First-principles data

Q: What does r2SCAN molecular dynamics give for one impact of a neutral 15 eV Ar atom on Si(100)-2×1 fully covered by Br-Si-Si-Br dimers (perpendicular incidence, impact site 0.1 Å from the centre of the largest hollow among the top atoms, path missing Si (1.2 Å below the top) by 1.90 Å and Si (2.5 Å below the top) by 0.15 Å, slab temperature 0 K, depth origin at the host's highest atom, increasing downward) (remark: the total energy wasn't well conserved; one trajectory, not a mean)?
A: The projectile's kinetic energy 781.5 fs into the simulation is 0.55 eV.